Calculated properties

zincblende BN, pair made of Mg substituting for B and C substituting for B, charge 0, Cs symmetry, atom: the defect's C, with 4 N as neighbours by RPBE at r2SCAN's lattice → Einstein wavenumber ν̃_E in the stiffest direction with the remaining atoms held fixed 1014 cm⁻¹